Computed values

compound & symmetry & case & experiment & functional & result \\
\hline
alpha-V$_2$O$_5$ & Pmmn, no. 59 & biaxial ε$_∥$ = -3%, (100) plane & unstrained V2O5 (Pmmn): electronic permittivity 4, refractive index 2.42 & PBEsol & lowest optical phonon frequency at Γ (imaginary shown as negative) 53.17 cm-1; average ε$_∞$ 5.743; long-wavelength index of refraction (isotropic average) 2.396 \\
GaB$_3$As$_3$Bi & P3m1, no. 156 & - & - & r2SCAN & lowest optical phonon frequency at Γ (imaginary shown as negative) 59.04 cm-1 \\
Ti$_2$InN & R3m, no. 160 & constrained to the Hf$_2$InN lattice & - & PBEsol & lowest optical phonon frequency at Γ (imaginary shown as negative) 62.48 cm-1 \\
LuNi$_4$Ge & F$\bar{4}$3m, no. 216 & - & - & HSE12s & lowest optical phonon frequency at Γ (imaginary shown as negative) 54.20 cm-1 \\
CsRbAuF6 & Cm & +3% biaxial strain in the (010) plane, other dimensions held & - & r2SCAN & lowest optical phonon frequency at Γ (imaginary shown as negative) 48.31 cm-1 \\
MoCu$_3$Al$_2$ & P4/mmm, no. 123 & - & - & r2SCAN & lowest optical phonon frequency at Γ (imaginary shown as negative) 115.1 cm-1 \\
Ta$_2$WMoC$_4$ & P3m1, no. 156 & - & - & PBEsol & lowest optical phonon frequency at Γ (imaginary shown as negative) 86.27 cm-1 \\
K2HgSnSe4 & I-42m & -1.5% biaxial strain in the (001) plane & - & PET-MAD-S 1.6 (machine-learned potential) & lowest optical phonon frequency at Γ (imaginary shown as negative) 36.19 cm-1 \\